compound & system & functional & remark & thermodynamic charge transition level ε(0/-1) referenced to the In$_{0.5}$Ga$_{0.5}$As valence band maximum [eV] \\
\hline
As on Ga's site with added H near the interface of Al2O3 on cation-terminated In0.5Ga0.5As(001) & 3.1 Å into the In$_{0.5}$Ga$_{0.5}$As from interface 1, its upper cation-terminated (001) face against Al$_{2}$O$_{3}$ & TASK & one site in one model; a metastable level in HSE06; its depth differs with its charge; the same calculation in HSE06 missed its lab check & 0.73 \\